crystal, space group, functional, remark, result
euclase (AlBeHO5Si), -, r²SCAN, -, stiffness coefficient c44 109 GPa; stiffness coefficient c55 115 GPa; stiffness coefficient c66 82.7 GPa; stiffness coefficient c15 16.8 GPa; stiffness coefficient c25 16.3 GPa; stiffness coefficient c35 -10.3 GPa
Rh2SnSb, P21/m, r²SCAN, -, stiffness coefficient c46 0.9 GPa
AgBaS4Ta, P2_1/m, r2SCAN+rVV10, -, stiffness coefficient c44 8.9 GPa; stiffness coefficient c55 22.5 GPa; stiffness coefficient c66 10.1 GPa; stiffness coefficient c15 -12.5 GPa; stiffness coefficient c25 -7.4 GPa; stiffness coefficient c35 12.8 GPa
HfNiZn2, Cmcm, r²SCAN, -, stiffness coefficient c44 69.0 GPa; stiffness coefficient c55 106 GPa; stiffness coefficient c66 39.6 GPa
AuInLa2Te5, Cmc2_1, r2SCAN+rVV10, -, stiffness coefficient c44 19.0 GPa; stiffness coefficient c55 18.3 GPa; stiffness coefficient c66 25.1 GPa
F6Rb2Si, Fm-3m, r²SCAN, -, stiffness coefficient c11 33.8 GPa; stiffness coefficient c12 16.2 GPa; stiffness coefficient c44 9.9 GPa
AgCr2S4, C2/m, r²SCAN, elastically unstable, stiffness coefficient c46 -10.3 GPa
Hf2NiPtCu2Al2, P-4m2, r²SCAN, -, stiffness coefficient c11 231 GPa; stiffness coefficient c12 119 GPa; stiffness coefficient c13 150 GPa; stiffness coefficient c33 207 GPa; stiffness coefficient c44 61.4 GPa; stiffness coefficient c66 29.0 GPa